Computed values

amorphous InGaZnO4, O atom (bonded to 2 In and 1 Zn; to 2 In, 1 Ga and 1 Zn without the defect; 3.02 Å from the defect) at an O vacancy holding one H (charge -1; as H on metal; the missing O was bonded to 1 In, 2 Ga and 1 Zn; nearest metals Ga at 2.0 Å, Zn at 2.0 Å, Ga at 2.2 Å, In at 2.4 Å and Zn at 3.3 Å) by HSE06 on r2SCAN geometries (remark: such values missed their lab check; a learned potential made the glass; it may ionize in a larger cell; metals trap two of the electrons, and in HSE06 such forms are almost never as stable as charge +1) => ¹⁷O C_Q 3.45 MHz